Relaxed structures from a DFT study of these cases:
- HfCl4 adsorbed on a full inhibitor layer of butanethiol (bound by BuSH + OH* → C4H9S* + H2O; 3.8 per nm²) on hydroxylated monoclinic HfO2(-111), with 2.3 terminal OH and 2.3 bridging OH per nm²
- the reaction [C4H9S]* + HfCl4 → Cl* + [C4H9S]HfCl3* at a full inhibitor layer of butanethiol (bound by BuSH + OH* → C4H9S* + H2O; 3.8 per nm²) on hydroxylated monoclinic HfO2(-111), with 2.3 terminal OH and 2.3 bridging OH per nm²
- the reaction O-H* + HfCl4 → O-HfCl3* + HCl at a full inhibitor layer of butanethiol (bound by BuSH + OH* → C4H9S* + H2O; 3.8 per nm²) on hydroxylated monoclinic HfO2(-111), with 2.3 terminal OH and 2.3 bridging OH per nm²
- HfCl4 adsorbed on a full inhibitor layer of butanethiol (bound by BuSH + OH* → C4H9S* + H2O; 3.8 per nm²), less one molecule per cell, on hydroxylated monoclinic HfO2(-111), with 2.3 terminal OH and 2.3 bridging OH per nm²
- the reaction O-H* + HfCl4 → O-HfCl3* + HCl at a full inhibitor layer of butanethiol (bound by BuSH + OH* → C4H9S* + H2O; 3.8 per nm²), less one molecule per cell, on hydroxylated monoclinic HfO2(-111), with 2.3 terminal OH and 2.3 bridging OH per nm²
- the reaction [C4H9S]* + HfCl4 → Cl* + [C4H9S]HfCl3 at a full inhibitor layer of butanethiol (bound by BuSH + OH* → C4H9S* + H2O; 3.8 per nm²), less one molecule per cell, on hydroxylated monoclinic HfO2(-111), with 2.3 terminal OH and 2.3 bridging OH per nm²

They can include metastable forms and reference structures, such as a clean host or a free molecule. Learned potentials proposed many of the starting structures, and made any amorphous part.

A molecule (C4Cl3H9HfS), relaxed in r2SCAN+rVV10:
18
C4Cl3H9HfS
C 2.217 -1.548 0.822
C 1.064 -0.597 0.537
C 0.302 -0.982 -0.723
C -0.841 -0.044 -1.083
S -2.22 -0.124 0.154
H 1.858 -2.571 0.951
H 2.937 -1.551 0
H 2.751 -1.265 1.729
H 1.441 0.425 0.43
H 0.374 -0.582 1.385
H 0.991 -0.991 -1.577
H -0.091 -1.999 -0.627
H -1.286 -0.295 -2.045
H -0.451 0.982 -1.171
Hf -2.243 2.237 0.273
Cl -2.595 3.086 -1.855
Cl -3.978 2.802 1.679
Cl -0.229 3.017 1.122

A slab (C16Cl4H44Hf37O74S4), relaxed in r2SCAN+rVV10 with the first 45 atoms held:
179
Lattice="11.8704 0 0 -4.9449 11.0328 0 0 0 30" pbc="T T F"
H 5.751 0.775 6.004
H 0.148 4.439 6
H 6.411 8.122 6.001
O 6.536 0.742 6.556
O 0.933 4.409 6.553
O 7.196 8.091 6.554
H 7.313 2.317 6.789
H 1.708 5.995 6.787
H -3.897 9.674 6.787
O 7.827 3.063 7.194
O 2.221 6.74 7.193
O -3.384 10.418 7.194
O 10.59 0.437 7.717
O 4.985 4.115 7.717
O -0.62 7.793 7.717
O 4.18 0.523 7.891
O -1.425 4.201 7.891
O 4.84 7.878 7.891
O 1.743 1.992 8.309
Hf 9.5 2.307 8.263
O 8.008 5.67 8.308
Hf 3.895 5.984 8.263
O 2.403 9.348 8.307
Hf -1.71 9.662 8.263
Hf 6.26 0.164 8.485
O 8.253 0.694 8.528
Hf 3.756 2.563 8.468
Hf 0.655 3.841 8.484
O 2.648 4.372 8.528
Hf -1.849 6.241 8.467
Hf 6.92 7.519 8.484
O -2.957 8.05 8.527
Hf 4.416 9.918 8.467
Hf 0.508 0.409 8.787
Hf 6.774 4.087 8.787
Hf 1.168 7.764 8.787
O 5.817 2.115 9.188
O 0.213 5.793 9.187
O 6.478 9.47 9.187
O -0.555 2.245 9.378
O 5.71 5.923 9.378
O 0.105 9.6 9.378
O 8.502 3.201 9.729
O 2.897 6.879 9.728
O -2.708 10.556 9.728
O 3.715 2.787 10.44
O -1.904 6.456 10.426
O 4.358 10.116 10.431
O 6.622 0.156 10.823
O 1.027 3.845 10.793
O 7.27 7.514 10.788
O 0.203 0.301 10.949
O 6.462 3.979 10.945
O 0.861 7.649 10.949
Hf 5.489 1.986 11.309
Hf -0.104 5.652 11.276
Hf 6.156 9.329 11.273
O -1.392 4.096 11.532
O 4.222 0.407 11.561
Hf -0.277 2.3 11.565
Hf 5.99 5.965 11.582
O 4.879 7.757 11.598
Hf 0.38 9.643 11.603
O 9.623 1.679 11.698
Hf 8.517 3.522 11.735
O 4.027 5.343 11.708
O -1.584 9.032 11.704
Hf -2.692 10.864 11.738
Hf 2.912 7.154 11.752
Hf 8.366 0.115 11.993
Hf 2.774 3.779 12.006
Hf -2.854 7.467 11.975
O 1.783 1.82 12.323
O 8 5.496 12.33
O 2.428 9.112 12.35
O 7.248 1.984 12.537
O 1.616 5.631 12.549
O -3.977 9.309 12.522
O -1.081 6.613 12.828
O 5.192 10.267 12.828
O 4.538 2.912 12.895
O -0.235 2.671 13.558
O 5.962 6.278 13.649
O 0.403 9.974 13.644
O -2.359 10.91 13.849
O 8.844 3.612 13.864
O 3.243 7.12 13.96
O 2.5 3.736 14.121
O -3.224 7.332 14.061
O 2.999 11.015 14.052
Hf 1.45 1.708 14.435
Hf 7.743 5.38 14.491
Hf 2.131 9.035 14.455
Hf 7.636 1.981 14.694
Hf -3.529 9.343 14.713
O 0.266 0.105 14.764
O 6.504 3.775 14.819
Hf 1.957 5.629 14.774
Hf -1.118 6.865 14.77
Hf 5.21 10.575 14.758
Hf 4.528 3.179 14.907
O 0.018 5.063 14.89
O 5.682 1.377 15.005
O 9.712 1.484 14.97
O 0.912 7.446 14.97
Hf -1.342 3.484 15.137
O -1.502 8.823 15.147
O 6.414 8.753 15.082
Hf 5.028 7.247 15.165
Hf -0.71 10.871 15.18
O 3.972 9.064 15.334
O 3.225 1.689 15.481
O -2.355 5.404 15.573
O 4.034 5.226 15.77
O 0.371 2.577 16.062
O 6.653 6.222 16.141
H 0.927 3.175 16.606
S 1.213 10.121 16.735
S 8.858 2.636 17.005
H 6.992 6.401 17.031
S -2.578 10.115 17.05
H 10.91 0.592 17.301
S 1.815 4.981 17.295
H 6.181 9.85 17.372
H 1.416 1.252 17.515
H -0.268 8.371 17.463
Cl 4.984 2.949 17.595
Cl 4.047 7.633 17.63
H -0.467 5.39 17.862
H 1.419 8.046 17.933
C 0.643 8.81 17.879
H 7.284 4.127 17.98
Hf 4.249 5.223 17.993
C 6.051 10.76 17.975
C 1.621 0.367 18.112
H 8.925 4.725 18.144
C 8.294 3.838 18.238
H 3.894 10.517 18.213
C 0.418 5.134 18.454
H 2.405 0.625 18.829
H -0.477 3.189 18.787
C 4.79 10.653 18.822
C -4.579 10.956 18.847
H 0.654 5.987 19.089
H -0.372 10.233 19.109
H 7.27 1.459 19.197
Cl 6.228 5.979 19.2
C 0.362 9.43 19.238
C 0.211 3.874 19.297
H 9.599 0.538 19.399
H 1.164 3.349 19.399
H -4.383 10.04 19.414
H 4.859 9.816 19.52
H 0.138 0.702 19.586
H 1.275 9.898 19.622
C 8.356 3.268 19.65
H 9.347 2.831 19.809
H -1.018 7.881 19.809
C 7.29 2.229 19.977
H 6.31 2.712 19.964
Cl 3.292 4.892 20.143
C -0.167 8.417 20.247
H 8.265 4.1 20.357
H 0.607 7.669 20.453
H -1.285 4.694 20.624
C -0.3 4.221 20.693
H 0.374 4.965 21.128
H 10.869 2.222 21.198
C 7.515 1.589 21.34
H 8.469 1.057 21.38
H -1.387 9.807 21.373
H 6.726 0.874 21.578
C -0.356 3.004 21.605
C -0.593 9.078 21.551
H 0.642 2.577 21.733
H 0.244 9.604 22.014
H 7.526 2.345 22.13
H -0.966 8.345 22.268
H -0.739 3.264 22.593

A slab (C16Cl4H44Hf37O74S4), relaxed in r2SCAN+rVV10 with the first 45 atoms held:
179
Lattice="11.8704 0 0 -4.9449 11.0328 0 0 0 30" pbc="T T F"
H 5.751 0.775 6.004
H 0.148 4.439 6
H 6.411 8.122 6.001
O 6.536 0.742 6.556
O 0.933 4.409 6.553
O 7.196 8.091 6.554
H 7.313 2.317 6.789
H 1.708 5.995 6.787
H -3.897 9.674 6.787
O 7.827 3.063 7.194
O 2.221 6.74 7.193
O -3.384 10.418 7.194
O 10.59 0.437 7.717
O 4.985 4.115 7.717
O -0.62 7.793 7.717
O 4.18 0.523 7.891
O -1.425 4.201 7.891
O 4.84 7.878 7.891
O 1.743 1.992 8.309
Hf 9.5 2.307 8.263
O 8.008 5.67 8.308
Hf 3.895 5.984 8.263
O 2.403 9.348 8.307
Hf -1.71 9.662 8.263
Hf 6.26 0.164 8.485
O 8.253 0.694 8.528
Hf 3.756 2.563 8.468
Hf 0.655 3.841 8.484
O 2.648 4.372 8.528
Hf -1.849 6.241 8.467
Hf 6.92 7.519 8.484
O -2.957 8.05 8.527
Hf 4.416 9.918 8.467
Hf 0.508 0.409 8.787
Hf 6.774 4.087 8.787
Hf 1.168 7.764 8.787
O 5.817 2.115 9.188
O 0.213 5.793 9.187
O 6.478 9.47 9.187
O -0.555 2.245 9.378
O 5.71 5.923 9.378
O 0.105 9.6 9.378
O 8.502 3.201 9.729
O 2.897 6.879 9.728
O -2.708 10.556 9.728
O 3.714 2.787 10.44
O -1.905 6.456 10.426
O 4.358 10.116 10.43
O 6.622 0.156 10.823
O 1.027 3.845 10.793
O 7.27 7.514 10.788
O 0.203 0.302 10.949
O 6.462 3.98 10.945
O 0.861 7.65 10.948
Hf 5.489 1.985 11.309
Hf -0.104 5.651 11.276
Hf 6.156 9.328 11.273
O -1.392 4.096 11.532
O 4.222 0.407 11.561
Hf -0.277 2.3 11.565
Hf 5.99 5.965 11.583
O 4.879 7.757 11.597
Hf 0.381 9.642 11.604
O 9.624 1.679 11.697
Hf 8.517 3.522 11.735
O 4.027 5.343 11.709
O -1.584 9.032 11.703
Hf -2.692 10.864 11.738
Hf 2.913 7.154 11.752
Hf 8.366 0.116 11.993
Hf 2.774 3.78 12.007
Hf -2.854 7.468 11.975
O 1.784 1.819 12.324
O 8 5.495 12.33
O 2.428 9.112 12.35
O 7.248 1.984 12.536
O 1.616 5.631 12.548
O -3.977 9.309 12.522
O -1.08 6.613 12.827
O 5.192 10.267 12.828
O 4.54 2.913 12.895
O -0.234 2.672 13.558
O 5.961 6.277 13.649
O 0.403 9.974 13.643
O -2.359 10.909 13.849
O 8.843 3.612 13.865
O 3.243 7.12 13.959
O 2.502 3.737 14.121
O -3.223 7.332 14.061
O 3 11.016 14.051
Hf 1.449 1.707 14.436
Hf 7.744 5.38 14.492
Hf 2.131 9.035 14.454
Hf 7.637 1.98 14.695
Hf -3.528 9.342 14.713
O 0.266 0.105 14.766
O 6.504 3.775 14.821
Hf 1.958 5.63 14.773
Hf -1.117 6.864 14.77
Hf 5.209 10.575 14.757
Hf 4.529 3.177 14.905
O 0.019 5.063 14.886
O 5.681 1.377 15.003
O 9.714 1.485 14.967
O 0.913 7.447 14.971
Hf -1.341 3.485 15.136
O -1.502 8.822 15.147
O 6.413 8.754 15.079
Hf 5.029 7.248 15.165
Hf -0.711 10.869 15.18
O 3.971 9.064 15.335
O 3.224 1.687 15.481
O -2.353 5.403 15.573
O 4.037 5.228 15.772
O 0.372 2.58 16.062
O 6.66 6.229 16.139
H 0.928 3.18 16.602
S 1.215 10.127 16.733
S 8.859 2.633 17.003
H 6.998 6.417 17.027
S -2.58 10.11 17.052
H 10.904 0.588 17.306
S 1.815 4.986 17.292
H 6.179 9.846 17.381
H 1.414 1.247 17.511
H -0.259 8.383 17.495
Cl 4.979 2.946 17.596
Cl 4.06 7.634 17.632
H -0.473 5.382 17.843
H 1.44 8.041 17.908
C 0.669 8.812 17.883
H 7.276 4.113 17.979
Hf 4.249 5.221 17.992
C 6.049 10.757 17.982
C 1.619 0.364 18.112
H 8.913 4.724 18.141
C 8.288 3.832 18.235
H 3.892 10.515 18.223
C 0.411 5.135 18.442
H 2.405 0.625 18.826
H -0.482 3.191 18.786
C 4.79 10.65 18.831
C -4.58 10.959 18.85
H 0.636 5.993 19.074
H 7.288 1.442 19.201
Cl 6.228 5.969 19.203
H -0.324 10.204 19.169
C 0.205 3.88 19.292
C 0.44 9.423 19.257
H 9.6 0.533 19.41
H 1.159 3.356 19.396
H -4.384 10.046 19.424
H 4.859 9.811 19.528
H 0.138 0.711 19.583
C 8.354 3.264 19.649
H 1.359 9.92 19.591
H 9.348 2.834 19.809
H -0.861 7.838 19.913
C 7.295 2.217 19.976
H 6.31 2.69 19.953
Cl 3.287 4.895 20.141
C 0.005 8.394 20.294
H 8.255 4.096 20.355
H 0.811 7.665 20.44
H -1.293 4.701 20.616
C -0.305 4.233 20.687
H 0.366 4.984 21.115
H -0.999 2.236 21.207
C 7.518 1.59 21.345
H 8.483 1.078 21.398
H -1.172 9.742 21.516
H 6.741 0.859 21.58
C -0.355 3.022 21.608
C -0.344 9.037 21.629
H 0.645 2.6 21.736
H 0.509 9.587 22.031
H 7.505 2.352 22.129
H -0.639 8.29 22.368
H -0.736 3.288 22.595

A slab (C16H44Hf36O74S4), relaxed in r2SCAN+rVV10 with the first 45 atoms held:
174
Lattice="11.8704 0 0 -4.9449 11.0328 0 0 0 30" pbc="T T F"
H 5.751 0.775 6.004
H 0.148 4.439 6
H 6.411 8.122 6.001
O 6.536 0.742 6.556
O 0.933 4.409 6.553
O 7.196 8.091 6.554
H 7.313 2.317 6.789
H 1.708 5.995 6.787
H -3.897 9.674 6.787
O 7.827 3.063 7.194
O 2.221 6.74 7.193
O -3.384 10.418 7.194
O 10.59 0.437 7.717
O 4.985 4.115 7.717
O -0.62 7.793 7.717
O 4.18 0.523 7.891
O -1.425 4.201 7.891
O 4.84 7.878 7.891
O 1.743 1.992 8.309
Hf 9.5 2.307 8.263
O 8.008 5.67 8.308
Hf 3.895 5.984 8.263
O 2.403 9.348 8.307
Hf -1.71 9.662 8.263
Hf 6.26 0.164 8.485
O 8.253 0.694 8.528
Hf 3.756 2.563 8.468
Hf 0.655 3.841 8.484
O 2.648 4.372 8.528
Hf -1.849 6.241 8.467
Hf 6.92 7.519 8.484
O -2.957 8.05 8.527
Hf 4.416 9.918 8.467
Hf 0.508 0.409 8.787
Hf 6.774 4.087 8.787
Hf 1.168 7.764 8.787
O 5.817 2.115 9.188
O 0.213 5.793 9.187
O 6.478 9.47 9.187
O -0.555 2.245 9.378
O 5.71 5.923 9.378
O 0.105 9.6 9.378
O 8.502 3.201 9.729
O 2.897 6.879 9.728
O -2.708 10.556 9.728
O 3.713 2.782 10.435
O -1.899 6.466 10.426
O 4.368 10.143 10.44
O 6.627 0.159 10.82
O 1.018 3.837 10.783
O 7.282 7.524 10.786
O 6.465 3.97 10.945
O 0.862 7.665 10.948
O 0.198 0.3 10.951
Hf 5.498 1.98 11.296
Hf -0.103 5.653 11.276
Hf 6.152 9.334 11.286
O -1.391 4.09 11.537
Hf 5.996 5.966 11.539
O 4.874 7.762 11.544
O 4.222 0.413 11.564
Hf -0.278 2.296 11.577
Hf 0.385 9.654 11.616
O 9.63 1.663 11.722
Hf 8.524 3.5 11.741
O 4.035 5.352 11.718
Hf 2.904 7.173 11.747
O -1.579 9.043 11.726
Hf -2.694 10.875 11.74
Hf 8.367 0.098 12.017
Hf 2.755 3.797 11.986
Hf -2.846 7.473 11.977
O 1.761 1.821 12.326
O 8.031 5.479 12.313
O 2.421 9.145 12.354
O 7.245 1.958 12.549
O 1.623 5.636 12.509
O -3.97 9.325 12.526
O -1.072 6.615 12.828
O 4.526 2.916 12.869
O 5.178 10.223 12.884
O -0.259 2.669 13.587
O 6.04 6.363 13.558
O 0.425 10.018 13.666
O 8.863 3.584 13.877
O 3.228 7.205 13.897
O -2.357 10.954 13.871
O 2.433 3.704 14.076
O -3.207 7.344 14.062
O 3.057 10.995 14.12
Hf 1.454 1.732 14.459
Hf 7.775 5.381 14.455
Hf 2.161 9.035 14.485
Hf 7.644 1.983 14.732
Hf -3.534 9.361 14.706
O 0.244 0.12 14.787
Hf 4.51 3.241 14.822
O 6.503 3.811 14.779
Hf 2.009 5.631 14.796
Hf -1.088 6.877 14.77
Hf 5.193 10.535 14.836
O 0.037 5.066 14.915
O 0.924 7.464 14.949
O 5.69 1.42 15.055
O 9.727 1.48 15.131
Hf 5.027 7.147 15.061
O 6.423 8.74 15.093
Hf -1.325 3.493 15.163
O -1.497 8.846 15.159
Hf -0.701 10.904 15.188
O 4.099 5.258 15.351
O 3.248 1.747 15.529
O 3.971 8.952 15.529
O -2.348 5.411 15.553
O 0.41 2.65 16.109
O 6.67 6.256 16.133
H 0.993 3.301 16.562
H 7.196 6.873 16.654
S 1.217 10.167 16.748
S 8.573 2.698 17.053
S -2.648 10.101 17.069
H 6.156 9.844 17.183
H 5.538 3.175 17.276
S 2.07 5.206 17.309
H -0.354 5.35 17.34
H 10.638 0.527 17.412
H -0.156 8.327 17.443
H 1.187 1.175 17.511
H 7.373 4.715 17.698
C 0.699 8.841 17.89
C 5.902 10.611 17.929
H 1.525 8.132 17.985
C 1.439 0.304 18.113
C 7.455 3.703 18.093
C 0.43 5.343 18.105
H 3.803 10.048 18.054
C 6.089 3.046 18.221
H 6.212 1.964 18.344
H 3.355 2.824 18.638
H 0.118 3.264 18.599
H 0.387 6.307 18.61
C 4.668 10.172 18.708
H 2.183 0.612 18.85
C -4.748 10.814 18.824
H -0.431 10.242 19.038
H 7.925 3.753 19.078
C 0.151 4.234 19.11
H -1.938 4.718 19.091
H 4.999 4.653 19.161
H 4.847 9.223 19.219
C 0.309 9.457 19.225
H 7.354 9.878 19.345
C 5.242 3.603 19.358
C 3.963 2.799 19.545
H 4.407 10.916 19.464
H -0.069 0.511 19.599
H -1.117 7.928 19.705
H 1.182 9.945 19.672
H 4.198 1.755 19.772
H 0.972 4.176 19.831
C -1.172 4.468 19.833
H 10.048 2.412 19.974
C -0.282 8.441 20.196
H 5.833 3.582 20.28
H 3.354 3.195 20.36
H 0.465 7.673 20.43
H -1.079 5.343 20.485
C 10.251 3.256 20.638
H 9.343 3.462 21.209
H -0.846 2.948 21.346
H -1.531 9.848 21.266
C -0.769 9.095 21.481
H 0.05 9.593 22.004
H -1.206 8.363 22.163

A slab (C16H44Hf36O74S4), relaxed in r2SCAN+rVV10 with the first 45 atoms held:
174
Lattice="11.8704 0 0 -4.9449 11.0328 0 0 0 30" pbc="T T F"
H 5.751 0.775 6.004
H 0.148 4.439 6
H 6.411 8.122 6.001
O 6.536 0.742 6.556
O 0.933 4.409 6.553
O 7.196 8.091 6.554
H 7.313 2.317 6.789
H 1.708 5.995 6.787
H -3.897 9.674 6.787
O 7.827 3.063 7.194
O 2.221 6.74 7.193
O -3.384 10.418 7.194
O 10.59 0.437 7.717
O 4.985 4.115 7.717
O -0.62 7.793 7.717
O 4.18 0.523 7.891
O -1.425 4.201 7.891
O 4.84 7.878 7.891
O 1.743 1.992 8.309
Hf 9.5 2.307 8.263
O 8.008 5.67 8.308
Hf 3.895 5.984 8.263
O 2.403 9.348 8.307
Hf -1.71 9.662 8.263
Hf 6.26 0.164 8.485
O 8.253 0.694 8.528
Hf 3.756 2.563 8.468
Hf 0.655 3.841 8.484
O 2.648 4.372 8.528
Hf -1.849 6.241 8.467
Hf 6.92 7.519 8.484
O -2.957 8.05 8.527
Hf 4.416 9.918 8.467
Hf 0.508 0.409 8.787
Hf 6.774 4.087 8.787
Hf 1.168 7.764 8.787
O 5.817 2.115 9.188
O 0.213 5.793 9.187
O 6.478 9.47 9.187
O -0.555 2.245 9.378
O 5.71 5.923 9.378
O 0.105 9.6 9.378
O 8.502 3.201 9.729
O 2.897 6.879 9.728
O -2.708 10.556 9.728
O 3.714 2.783 10.438
O -1.898 6.464 10.426
O 4.366 10.142 10.438
O 6.626 0.163 10.822
O 1.019 3.836 10.786
O 7.281 7.522 10.785
O 6.465 3.969 10.945
O 0.861 7.663 10.948
O 0.198 0.301 10.951
Hf 5.495 1.983 11.301
Hf -0.102 5.651 11.276
Hf 6.151 9.332 11.285
O -1.39 4.089 11.537
Hf 5.994 5.965 11.536
O 4.873 7.761 11.545
O 4.222 0.414 11.568
Hf -0.277 2.296 11.581
Hf 0.384 9.654 11.612
O 9.629 1.663 11.721
Hf 8.526 3.5 11.74
O 4.032 5.351 11.715
Hf 2.902 7.172 11.746
O -1.579 9.042 11.725
Hf -2.696 10.875 11.74
Hf 8.367 0.098 12.016
Hf 2.756 3.796 11.993
Hf -2.846 7.473 11.976
O 1.762 1.82 12.327
O 8.032 5.478 12.312
O 2.419 9.144 12.35
O 1.621 5.634 12.514
O -3.972 9.324 12.521
O 7.247 1.962 12.555
O -1.072 6.611 12.832
O 4.532 2.923 12.88
O 5.175 10.224 12.879
O -0.262 2.665 13.591
O 6.039 6.356 13.552
O 0.42 10.009 13.662
O 8.866 3.586 13.877
O 3.22 7.207 13.893
O -2.363 10.948 13.87
O 2.43 3.7 14.083
O -3.209 7.345 14.06
O 3.052 10.992 14.115
Hf 7.774 5.383 14.449
Hf 1.452 1.731 14.461
Hf 2.158 9.035 14.481
Hf 7.65 1.986 14.727
Hf -3.541 9.36 14.704
O 0.239 0.119 14.788
Hf 4.516 3.238 14.839
O 6.511 3.81 14.808
Hf 2.007 5.629 14.8
Hf -1.09 6.877 14.773
Hf 5.188 10.532 14.832
O 0.036 5.069 14.946
O 5.696 1.406 15.033
Hf 5.02 7.15 15.049
O 0.922 7.463 14.953
O 9.715 1.471 15.129
O 6.414 8.741 15.073
Hf -1.329 3.493 15.177
O -1.499 8.847 15.162
Hf -0.702 10.895 15.178
O 4.102 5.261 15.333
O 3.252 1.737 15.527
O 3.964 8.951 15.527
O -2.354 5.415 15.554
O 0.416 2.643 16.11
O 6.665 6.28 16.121
H 0.997 3.294 16.564
H 7.189 6.906 16.634
S 1.206 10.171 16.75
S 8.644 2.746 17.059
S -2.686 10.076 17.075
H 6.085 9.771 17.182
H 5.678 2.258 17.285
S 2.125 5.191 17.306
H 10.586 0.463 17.391
H -0.121 8.291 17.438
H 1.122 1.132 17.54
H 5.06 3.927 17.488
H 7.4 4.779 17.466
H -0.285 5.508 17.49
C 0.704 8.843 17.897
C 5.836 10.549 17.917
C 5.381 3.015 18.02
H 1.552 8.164 18.019
H 3.733 10.002 18.04
C 1.371 0.25 18.129
C 7.758 3.965 18.092
H 3.365 2.255 18.212
C 0.538 5.35 18.199
H -0.082 3.3 18.491
C 4.593 10.136 18.697
C 4.222 2.48 18.846
H 8.503 4.365 18.78
H 0.608 6.252 18.808
C 7.05 10.748 18.82
H 2.103 0.546 18.882
C 6.597 3.363 18.872
H -0.512 10.206 18.995
C 0.225 4.159 19.098
H 4.765 9.198 19.233
C 0.26 9.462 19.214
H 7.28 9.808 19.335
H 4.515 1.566 19.37
H 6.93 2.467 19.407
H 4.334 10.902 19.432
H -0.15 0.437 19.599
H 3.901 3.214 19.589
H 1.132 3.853 19.63
H 6.293 4.091 19.635
H -1.663 5.062 19.587
H -1.081 7.856 19.695
H 1.101 10 19.667
H 9.936 2.605 19.967
C -0.881 4.489 20.098
C -0.304 8.444 20.197
H 0.479 7.737 20.493
C 10.385 3.245 20.733
H -0.483 5.157 20.87
H -0.72 2.658 21.248
H -1.703 9.789 21.155
C -0.89 9.113 21.433
H 9.611 3.495 21.461
H -0.134 9.704 21.956
H -1.288 8.381 22.137

A slab (C16H44Hf36O74S4), relaxed in r2SCAN+rVV10 with the first 45 atoms held:
174
Lattice="11.8704 0 0 -4.9449 11.0328 0 0 0 30" pbc="T T F"
H 5.751 0.775 6.004
H 0.148 4.439 6
H 6.411 8.122 6.001
O 6.536 0.742 6.556
O 0.933 4.409 6.553
O 7.196 8.091 6.554
H 7.313 2.317 6.789
H 1.708 5.995 6.787
H -3.897 9.674 6.787
O 7.827 3.063 7.194
O 2.221 6.74 7.193
O -3.384 10.418 7.194
O 10.59 0.437 7.717
O 4.985 4.115 7.717
O -0.62 7.793 7.717
O 4.18 0.523 7.891
O -1.425 4.201 7.891
O 4.84 7.878 7.891
O 1.743 1.992 8.309
Hf 9.5 2.307 8.263
O 8.008 5.67 8.308
Hf 3.895 5.984 8.263
O 2.403 9.348 8.307
Hf -1.71 9.662 8.263
Hf 6.26 0.164 8.485
O 8.253 0.694 8.528
Hf 3.756 2.563 8.468
Hf 0.655 3.841 8.484
O 2.648 4.372 8.528
Hf -1.849 6.241 8.467
Hf 6.92 7.519 8.484
O -2.957 8.05 8.527
Hf 4.416 9.918 8.467
Hf 0.508 0.409 8.787
Hf 6.774 4.087 8.787
Hf 1.168 7.764 8.787
O 5.817 2.115 9.188
O 0.213 5.793 9.187
O 6.478 9.47 9.187
O -0.555 2.245 9.378
O 5.71 5.923 9.378
O 0.105 9.6 9.378
O 8.502 3.201 9.729
O 2.897 6.879 9.728
O -2.708 10.556 9.728
O 3.714 2.783 10.438
O -1.898 6.464 10.426
O 4.366 10.142 10.438
O 6.625 0.163 10.821
O 1.019 3.836 10.786
O 7.281 7.522 10.785
O 6.465 3.969 10.945
O 0.861 7.662 10.948
O 0.198 0.301 10.951
Hf 5.495 1.983 11.301
Hf -0.102 5.651 11.276
Hf 6.151 9.332 11.285
O -1.39 4.089 11.537
Hf 5.994 5.964 11.536
O 4.873 7.761 11.546
O 4.221 0.414 11.568
Hf -0.277 2.296 11.581
Hf 0.384 9.654 11.612
O 9.629 1.663 11.72
Hf 8.526 3.5 11.74
O 4.032 5.351 11.715
Hf 2.902 7.172 11.746
O -1.58 9.042 11.724
Hf -2.696 10.875 11.74
Hf 8.367 0.099 12.016
Hf 2.756 3.795 11.993
Hf -2.846 7.473 11.976
O 1.762 1.82 12.327
O 8.032 5.478 12.312
O 2.419 9.144 12.35
O 1.621 5.633 12.514
O -3.972 9.324 12.521
O 7.247 1.962 12.555
O -1.072 6.611 12.832
O 4.532 2.923 12.88
O 5.175 10.224 12.879
O -0.263 2.664 13.592
O 6.039 6.356 13.552
O 0.42 10.008 13.662
O 8.865 3.586 13.877
O 3.22 7.207 13.892
O -2.364 10.948 13.87
O 2.43 3.699 14.083
O -3.209 7.344 14.06
O 3.052 10.992 14.115
Hf 7.774 5.383 14.449
Hf 1.452 1.73 14.461
Hf 2.158 9.034 14.481
Hf 7.649 1.985 14.727
Hf -3.541 9.36 14.704
O 0.238 0.119 14.789
Hf 4.515 3.238 14.84
O 6.511 3.809 14.808
Hf 2.006 5.628 14.8
Hf -1.09 6.877 14.773
Hf 5.188 10.532 14.832
O 0.035 5.068 14.945
O 5.696 1.405 15.033
Hf 5.02 7.149 15.049
O 0.922 7.463 14.952
O 9.715 1.471 15.13
O 6.414 8.74 15.071
Hf -1.329 3.492 15.177
O -1.499 8.847 15.162
Hf -0.702 10.895 15.178
O 4.102 5.261 15.333
O 3.252 1.736 15.527
O 3.964 8.951 15.527
O -2.354 5.415 15.554
O 0.415 2.643 16.111
O 6.665 6.281 16.121
H 0.998 3.294 16.564
H 7.189 6.906 16.635
S 1.204 10.169 16.751
S 8.641 2.745 17.061
S -2.688 10.074 17.076
H 6.082 9.768 17.18
H 5.672 2.252 17.282
S 2.124 5.19 17.306
H 10.579 0.459 17.397
H -0.13 8.293 17.432
H 1.113 1.126 17.54
H 5.052 3.92 17.483
H 7.39 4.775 17.464
H -0.291 5.467 17.48
C 0.697 8.839 17.893
C 5.831 10.542 17.919
C 5.373 3.008 18.016
H 1.542 8.156 18.012
H 3.729 9.992 18.043
C 1.365 0.246 18.129
C 7.748 3.962 18.091
H 3.358 2.244 18.205
C 0.533 5.338 18.193
H -0.034 3.279 18.518
C 4.591 10.123 18.698
C 4.213 2.473 18.84
H 8.49 4.363 18.781
H 0.584 6.252 18.785
C 7.047 10.739 18.821
H 2.097 0.544 18.883
C 6.587 3.358 18.869
H -0.507 10.209 18.996
C 0.241 4.157 19.112
H 4.764 9.181 19.227
C 0.255 9.453 19.212
H 7.279 9.797 19.331
H 4.507 1.56 19.366
H 6.921 2.463 19.405
H 4.333 10.883 19.44
H -0.153 0.424 19.604
H 3.889 3.208 19.581
H 6.281 4.086 19.631
H -1.669 5.033 19.557
H 1.149 3.887 19.662
H -1.112 7.864 19.673
H 1.1 9.978 19.674
H 9.957 2.579 19.958
C -0.888 4.479 20.09
C -0.327 8.434 20.184
H 0.444 7.713 20.476
C 10.385 3.232 20.725
H -0.516 5.161 20.862
H -1.702 9.798 21.151
H -0.721 2.661 21.259
H 9.595 3.478 21.438
C -0.907 9.1 21.425
H -0.141 9.665 21.962
H -1.328 8.367 22.115
